Cu2ZnSiS3Se (Cm)
functional: DFT-PBEsol
lowest optical phonon at the zone centre (negative if imaginary): 74.99 cm⁻¹

monoclinic Ga5InAs5Sb (Pm)
functional: DFT-PBEsol
calculated gap between filled and empty levels: 0.000 eV

tetragonal MoTi4N4 (I4/m)
functional: HISS
calculated band gap: 0.00 eV

Cs2MoCl4Br2 (I4/mmm), K substituting for Cs, 1 in 8
functional: DFT-PBEsol
density of states within about 0.4 eV of the Fermi level: 0.423 states/eV per atom
spin polarisation near the Fermi level: 99.54 %
net spin moment of the cell: 8 μB
largest spin moment on one atom: 1.422 μB

tetragonal TcNa4O5 (I4), neutral V(O) defect (5-fold site), supercell of 30 atoms
functional: DFT-HSE06
density of states within about 0.4 eV of the Fermi level: 0.348 states/eV per atom

Ni3Ti-type Pd3Ti, W(Pd) defect (site 2 of 2), 1 out of 36
functional: DFT-PBEsol
remark: doubtful
substitution energy: 2.32 eV

Rh3CuAl4 (Pmmm)
functional: DFT-r2SCAN
lattice constant a: 2.951 Å
lattice constant b: 4.217 Å
lattice constant c: 8.474 Å

trigonal GaMnVC (P-3m1), Co(Mn) defect, 1 out of 8
functional: PBEsol+DMFT
largest lasting moment of a d shell in the paramagnet: 1.619 μB
largest instantaneous moment of a d shell: 2.396 μB

tetragonal ZnAgAu2 (P4/mmm), (110) face, 10.4 Å thick
functional: HSE12s
remark: doubtful
work function: 4.45 eV

orthorhombic NiMg2O4 (Imma), Co(Ni) defect, 1 out of 8
functional: DFT-HSE06
calculated widest gap near the Fermi level: 1.759 eV
calculated gap between filled and empty levels: 1.759 eV
net spin moment of the cell: 3 μB
largest spin moment on one atom: 2.469 μB

alpha-PdTi
functional: DFT-HSE06
remark: doubtful: it includes the strain energy of another functional's geometry
formation energy: -0.60 eV per atom

cubic RhCoV6 (Pm-3)
functional: DFT-r2SCAN
density: 7.546 g/cm³
mean distance to the nearest neighbour: 2.382 Å
lattice constant a: 4.686 Å
mean distance from V to its 14 nearest neighbours: 2.723 Å

trigonal ordered PtSe1.6Te0.4 (P-3m1), neutral V(Pt) defect (site 2 of 3), 45-atom supercell, elemental reference states
functional: PET-OMat-S (machine-learned potential)
remark: doubtful: it includes the strain energy of another functional's geometry
formation energy: 2.20 eV

monoclinic Al3Ga5As2Sb6 (Pm), neutral V(Al) defect (next to 4 Sb), supercell of 32 atoms
functional: SOGGA
calculated gap between filled and empty levels: 0.000 eV

orthorhombic Hg4CdSe2Te3 (F222), Bi(Te) defect (next to 4 Hg), 1 out of 9
functional: DFT-PBEsol
substitution energy: 1.20 eV

hexagonal AlTi4SiC2 (P-6m2)
functional: DFT-PBEsol
density of states within about 0.4 eV of the Fermi level: 0.388 states/eV per atom